Nb3Mo2CN4 (space group Amm2, orthorhombic), -0.75% biaxial strain in the (001) plane by WC → average volume per atom 10 Å^3/atom
InAl2P3 (space group P3m1, trigonal) by GFN1-xTB (tight binding) → average volume per atom 23 Å^3/atom
TiNiGe2 (space group Pmn21, orthorhombic), -2.25% biaxial strain in the (001) plane by SCAN → density of states within about 0.2 eV of the Fermi energy 0.427 states/eV per atom
NbVN2 (space group P3m1, trigonal) by DFT-PBE → average volume per atom 12 Å^3/atom
KGaCuAs2 (space group P-4m2, tetragonal) by DFT (LDA) (remark: doubtful) → density of states within about 0.2 eV of the Fermi energy 0.199 states/eV per atom
W2GeSi3 (space group Amm2, orthorhombic), +2% uniaxial strain along [100] by DFT-PBEsol (remark: doubtful: the k-mesh, or the interpolation on it, may be too coarse) → density of states within about 0.2 eV of the Fermi energy 0.122 states/eV per atom
P2Se3 (space group P21/c) by PET-OMAD-S (machine-learned potential) (remark: doubtful: it includes the strain energy of another functional's geometry) → E_f 0.0 eV per atom
In2GaSb3 (space group P3m1, trigonal) by DFT-PBEsol → density ρ 5.637 g/cc, nearest-neighbor distance averaged over all atoms 2.735 angstrom, a-axis length 4.516 angstrom, unit cell dimension c 11.08 angstrom, Sb-site bond length averaged over the 4 nearest neighbours 2.769 angstrom
TiAu2 (space group I4/mmm, tetragonal), -0.8% biaxial strain in the (001) plane by DFT (r2SCAN) (remark: without LO-TO splitting) → highest Γ-point phonon frequency 222 cm^-1
ilmenite-type NaNbO3 (space group R-3, rhombohedral) by DFT (LDA) → energy relative to the Pm-3m phase -25.70 meV/atom
SbGaSe2Te (space group Pm, monoclinic), +3% uniaxial strain along [100] by PBE+D3(BJ) → calculated electronic band gap 0.0 eV
ScGaAl2N4 (space group Pm, monoclinic), +1.6% biaxial strain in the (001) plane by DFT-PBE → longest center-to-vertex distance in the Sc coordination polyhedron 2.162 angstrom, strain along the (001) plane normal -1.235 %
L11 NiCu, +1% biaxial strain in the (0001) plane by DFT-PBEsol (remark: doubtful) → density of states within about 0.2 eV of the Fermi energy 0.867 states/eV per atom, electron spin polarization in an energy window around EF -15.74 %
Hf3GeO8 (space group P-43m, cubic) by HSE06@PBE → calculated lowest direct band-gap energy E_dir 6.254 eV
Ti2NbN3 (space group I4/mmm, tetragonal), +2.25% biaxial strain in the (001) plane, other dimensions held by DFT (LDA) → density of states within about 0.2 eV of the Fermi energy 0.445 states/eV per atom, total energy per atom referenced to zero strain 23.02 meV/atom, avg. in-plane stress (+ = tension) 16.41 GPa
PbO (space group P63/mmc, hexagonal) by optB88-vdW → E_f -1.2 eV per atom; vs experiment: PbO (phase not stated): formation enthalpy -52.5 kcal/mol (298 K)
Sc5GaN6 (space group C2/m) by DFT-PBE (remark: doubtful: the gap is so narrow that the bands may be inverted) → average electron effective mass 0.24 mₑ
Na2S (space group P63/mmc, hexagonal) by DFT-PBE (remark: doubtful) → unit cell dimension c 6.643 angstrom
Co2Cu2InTl (space group P-6m2, hexagonal) by PET-OMat-S (machine-learned potential) → elastic stiffness c11 6.83 GPa, elastic stiffness c12 277.0 GPa, elastic stiffness c13 44.48 GPa, elastic stiffness c33 221.7 GPa, elastic stiffness c44 19.01 GPa
MgZnO2 (space group Cm, monoclinic), +1.5% biaxial strain in the (001) plane by DFT-PBEsol → εs 8
Cu2InGaS4 (space group I-4, tetragonal), -1.5% biaxial strain in the (001) plane, other dimensions held by DFT-PBE → nearest-neighbor distance averaged over all atoms 2.321 angstrom, shortest Cu–neighbor distance in the first coordination shell 2.293 angstrom, longest center-to-vertex distance in the Cu coordination polyhedron 2.306 angstrom
anti-Ruddlesden-Popper Sr4P2O (space group I4/mmm, tetragonal) by PET-OMAD-S (machine-learned potential) → average volume per atom 26 Å^3/atom
TaW4GeSi9 (space group I4mm, tetragonal), +1% biaxial strain in the (001) plane by PW91 → calculated electronic band gap 0.0 eV
Ga2PSb (space group P3m1), on the lattice of Ga2AsSb by LDA (VWN) → D(EF) 0.081 states/eV per atom